Calculated properties

| Crystal | Space group | System | Method | Remark | Result |
|---|---|---|---|---|---|
| α-cristobalite SiO₂(101) with 4.9 single silanols per nm² after addition of 3.7 HF per nm² | - | recoil ejection of HF from the surface, kick along the outward normal to the group HF as a whole, which has no covalent bonds to the surface and whose F lies 0.45 Å below the highest atom, 1.63 nm² cell at 0 K, one trajectory after a recoil of 1.359 eV, the departing fragment being the kicked atoms with any ligands that hung on them, less any that have broken away | r2SCAN molecular dynamics | may be off, as the trajectory didn't conserve energy well | restoring (binding) force on the ejecting fragment at 130.3 fs 0.17 eV/Å; restoring (binding) force on the ejecting fragment at 164.8 fs 0.10 eV/Å; restoring (binding) force on the ejecting fragment at 205.3 fs 0.30 eV/Å; restoring (binding) force on the ejecting fragment at 328.3 fs -0.16 eV/Å |
| slab model of the tetragonal Hf₀.₅Zr₀.₅O₂ (001) surface (P42/nmc, free-standing, 6 cation layers) | - | clean film at a biaxial strain of +1.5%, Hf planes alternating with Zr planes, indexed to a 3.6 × 3.6 × 5.2 Å bulk cell | r2SCAN+rVV10 | not checked against measurements; it may have no barrier to the lower form; only metastable | effective coordination number (ECN) in cation layer 1 from the surface, top and bottom averaged 4.8; effective coordination number (ECN) in cation layer 2 from the surface, top and bottom averaged 5.8; effective coordination number (ECN) in cation layer 3 from the surface, top and bottom averaged 6.0 |
| bare Ir(111) | - | ordered monolayer of the sulfonic acid C18H38O3S (R-SO3H → RSO3* + ½ H2, R = octadecyl), 5.24 molecules per nm², 1 per cell | r2SCAN+rVV10 on rev-vdW-DF2 geometries | not checked against measurements | work function Φ of the uncoated substrate 5.64 eV |
| an extra Rh atom in amorphous SiO2 with one OH group to six Si | - | mean over cells' lowest sites | PBEsol on r2SCAN geometries | not checked against measurements; the glass is a bond-switching model | (2+/1+) charge transition level above the VBM 1.01 eV; (1+/0) charge transition level above the VBM 2.40 eV; (0/1-) charge transition level above the VBM 3.59 eV |
| MoSi₂ | I4/mmm, No. 139 | oxygen trapped by the molybdenum vacancy, nearest neighbors of O: 3 Si | DFT (r2SCAN) | rough, from a coarse k-mesh | trace of the relaxation volume tensor 1.1 Å³ |
| wurtzite GaN | - | ruthenium at the gallium position, charge -1, spin 2, about Cs symmetry, nucleus: Ga with 4 N at 1.90 to 1.97 Å, 3.16 Å from the atom with the most spin, mean of 2 alike | hybrid DFT (HSE06) | the ground state is unsure; the isotropic part lacks core polarization | ⁶⁹Ga isotropic hyperfine coupling 7.97 MHz; b(⁶⁹Ga) (axial hf term, A∥ = a + 2b) 0.68 MHz |
| amorphous In-Zn mixed oxide with a molar In-to-Zn ratio of 5:1 | - | O atom (of those within 4 Å) whose 1s level changes most at interstitial H (charge -1) | r2SCAN ΔSCF | not checked against measurements; a learned potential made the glass; without the cell's charged background, about 0.2 eV higher per unit of positive charge; some sites aren't minima in HSE06; some sites include a lasting rearrangement of the glass; most sites probably have a lower form | ΔE_B(O 1s) relative to the O average in the defect-free film (mean of 30 sites) -0.28 eV; O 1s BE shift vs. the defect-free film's O mean (lowest of 30 sites) -0.99 eV; ΔBE(O 1s) relative to the O mean in the defect-free film (max of 30 sites) 0.41 eV; avg. ΔBE(O 1s) (11 sites bonded to 3 In, vs. mean O BE of the defect-free film) -0.51 eV; O 1s core-level shift (CLS) from the mean O 1s binding energy of the defect-free film, averaged over the 9 sites with 3 In and 1 Zn nearest neighbours -0.12 eV; avg. ΔBE(O 1s) (7 sites bonded to 4 In, vs. mean O BE of the defect-free film) -0.13 eV |
| HCl on the Si-terminated (10-12) surface of TaSi₂ precovered with 5.2 Cl/nm² | - | supercell area of 1.53 nm² | r2SCAN+rVV10//rev-vdW-DF2 | the same calculation in rev-vdW-DF2 missed its lab check on clean surfaces | ΔE_ads (negative for stable adsorption) -0.34 eV; adsorption energy difference from the bare surface (positive if weaker) -0.10 eV |